Calculated properties

Formula, Case, Functional, Remark, Biaxial strain of the α-In2Se3-type Al2Te3 layer [%], Magnitude of the electrostatic potential step across a lone α-In2Se3-type Al2Te3 layer on this lattice [V], Biaxial strain of the PtS2 layer [%]
van der Waals heterostructure of monolayer PtS2 on polar monolayer Al2Te3 (α-In2Se3 structure), "2×2 on √3×√3 cells, rotated by 30°, the polar layer strained to fit", r2SCAN+rVV10, not checked against measurements, -0.29, 1.438, 0.00